Simulation summary

Zr4AlC2 (P6_3/mmc) by r2SCAN => atomic volume 17.4 Å³/atom
K2Na13 (P4_2/mnm) by r2SCAN => atomic volume 42.2 Å³/atom